compound; space group; system; method; ε_⊥ (normal to the (100) plane) [%]
VTi3O8; C222, #21; ε_biax = -2.25% in the (100) plane; r2SCAN meta-GGA; 1.975
Ag3P11; Cm, #8; ε_biax = +2% in the (100) plane; r2SCAN meta-GGA; -0.957
C7H5NO5; P-1, #2; ε_biax = +1.6% in the (100) plane; HSE06+D3; -2.050